DFT-r2SCAN gives the MnPt<sub>2</sub>(1 1 0) surface [P4/mmm] a surface energy γ of 2.05 J/m^2.

r2SCAN+DMFT at 600 K with a fixed double counting, paramagnetic gives Co<sub>3</sub>Ga<sub>2</sub> [R-3m] a DMFT spectral gap in the paramagnetic state of 0.0 eV, a largest DMFT instantaneous on-site magnetic moment (z component) of 1.71 μB and a maximum persistent local magnetic moment along one axis in the paramagnetic state (DMFT) of 1.22 μB.